Calculated properties

## tetragonal Sr$_5$MgIn$_4$ (space group #123), (110) surface, slab thickness = 8.6 Å
SCAN+rVV10 results
remark: doubtful: it includes the strain energy of another functional's geometry
γ$_{surf}$: 0.70 J/m^2

## Ag6InAl (space group R-3)
r2SCAN+SOC results
D(E) averaged from about 0.4 eV below to about 0.4 eV above E$_F$: 0.264 states/eV per atom

## monoclinic Ba$_3$Sn$_2$O$_7$ (space group #10), Na dopant on a Ba site (8-fold site), sublattice concentration 1/6
HSE12 results
calculated largest energy gap near the Fermi level: 2.791 eV
calculated occupied-unoccupied gap: 0.000 eV
net spin magnetic moment per cell: 1 μ_B
largest on-site spin moment: 0.395 μ_B

## orthorhombic silver indium diselenide, (100) surface, slab thickness = 14.6 Å
HSE06 results
valence band maximum below the vacuum level: 6.13 eV

## tetragonal Al$_4$As$_3$Sb (space group #121), Sn dopant on a Sb site, sublattice concentration 1/4
r2SCAN results
substitutional energy: 1.62 eV

## tetragonal InBi (indium bismuthide) (space group #129)
HSE12+SOC results
D(E) averaged from about 0.2 eV below to about 0.2 eV above E$_F$: 0.146 states/eV per atom

## monoclinic AlAsSe$_3$ (space group #12), Te dopant on a Se site (next to 2 Al and 1 As), sublattice concentration 1/18
LDA results
remark: doubtful: it includes the strain energy of another functional's geometry
substitutional energy: 0.73 eV

## tetragonal SrNi$_2$Ga$_2$ (space group #129), (100) surface, slab thickness = 6.3 Å
HSE06 results
work function φ: 3.44 eV

## rhombohedral CdSnO$_3$ (cadmium metastannate) (space group #161)
PBEsol+D3 results
harmonic average of the effective mass of holes over crystal directions: 2.354 m0

## orthorhombic AgCu$_4$AuSn$_2$ (space group #38), Mg dopant on an Ag site, sublattice concentration 1/4
optPBE-vdW results
D(E) averaged from about 0.4 eV below to about 0.4 eV above E$_F$: 0.257 states/eV per atom

## TaPtS2Se2 (space group Cm), sheet, 3 layers
r2SCAN results
D(E) averaged from about 0.2 eV below to about 0.2 eV above E$_F$: 0.582 states/eV per atom

## Ca4N2BrI (space group R-3m), (11-20) surface, 7.4 Å film
HISS+SOC results
valence band maximum below the vacuum level: 3.99 eV

## orthorhombic SrPdNiGa$_5$ (space group #44), (010) surface, slab thickness = 10.7 Å
HSE06 results
work function φ: 3.84 eV

## La2AsSe (space group I41/amd)
PBEsol results
D(E) averaged from about 0.4 eV below to about 0.4 eV above E$_F$: 0.425 states/eV per atom

## monoclinic TaI$_3$Br (space group #12)
PBE0-1/3 results
calculated E$_g$: 2.21 eV

## orthorhombic InGaTe$_5$ (space group #36)
PET-OMAD-S+D3(BJ) (machine-learned potential) results
volume: 29.5 Å³/atom

## orthorhombic Co$_2$Al (space group #65)
PBEsol+DMFT results
maximum PM-phase persistent d-shell moment: 1.509 μ_B
largest equal-time local magnetic moment of any d shell: 1.833 μ_B
quasiparticle mass renormalisation: 3.548

## monoclinic TiV$_2$Nb$_2$Cr$_2$ (space group #12)
r2SCAN results
mean Ti–neighbor distance (2 nearest neighbors): 2.670 Å
mean V–neighbor distance (2 nearest neighbors): 2.441 Å

## orthorhombic Bi$_3$InSe$_6$ (space group #36), Sn dopant on an In site, sublattice concentration 1/4
optB88-vdW results
remark: doubtful: it includes the strain energy of another functional's geometry
substitutional energy: 0.73 eV

## CsCa2O6I (space group R3)
r2SCAN results
volume: 16.2 Å³/atom

## trigonal MoSi$_7$C$_8$ (space group #156)
r2SCAN results
D(E) averaged from about 0.4 eV below to about 0.4 eV above E$_F$: 0.113 states/eV per atom

## Fe2P2O7 (space group C2/m), Sb substituting for P, 1 in 6
r2SCAN+rVV10 results
remark: doubtful: the run may have ended in a false, metastable or unconverged electronic or spin state
substitutional energy: 3.81 eV

## monoclinic LaLuO$_3$ (lanthanum lutetium oxide) (space group #12)
HSE06 results
calculated E$_g$: 5.41 eV
experimental value: LaLuO3 (perovskite, Pnma): optical gap 5.6 eV

## cubic Rb$_2$NbCl$_6$ (space group #225), (111) surface, slab thickness = 11.5 Å
r2SCAN results
average nearest-neighbor distance: 2.653 Å
film thickness measured between the outermost atomic centers: 8.613 Å
minimum nearest-neighbour distance: 2.410 Å

## trigonal Ba$_3$InSb$_2$O$_9$ (space group #164), neutral vacant Ba site (site 1 of 2), periodic cell with 45 atoms
r2SCAN results
mean outward relaxation of the nearest neighbours around the defect: 0.109 Å
largest atomic shift in the host crystal: 0.131 Å

## rhombohedral Hf$_2$ZrNbN$_4$ (space group #166), (11$\bar{2}$0) surface, slab thickness = 7.9 Å
HSE06 results
remark: doubtful: it includes the strain energy of another functional's geometry
γ$_{surf}$: 2.79 J/m^2

## tetragonal Nb$_2$Se (space group #129)
rev-vdW-DF2 results
calculated E$_g$: 0.00 eV

## orthorhombic Ga$_5$AlSb$_6$ (space group #25)
r2SCAN results
calculated largest energy gap near the Fermi level: 0.622 eV
calculated occupied-unoccupied gap: 0.622 eV

## MnCo5Zn2 (space group I4/mmm), (100) surface, 8.0 Å film
PBEsol results
γ$_{surf}$: 2.25 J/m^2

## YScIn2N4 (space group I4/mmm), neutral Y vacancy, 32-atom cell
HSE06 results
calculated occupied-unoccupied gap: 0.000 eV
net spin magnetic moment per cell: 3 μ_B
largest on-site spin moment: 0.316 μ_B

## orthorhombic Bi$_2$SSe$_2$ (space group #62), (001) surface, slab thickness = 17.3 Å
MS0 results
remark: doubtful: it includes the strain energy of another functional's geometry
γ$_{surf}$: 0.25 J/m^2

## rhombohedral AuCu$_2$Sn$_3$ (space group #148)
PET-OMat-S (machine-learned potential) results
remark: without LO-TO splitting
maximum zone-center phonon frequency (no LO-TO splitting): 208 1/cm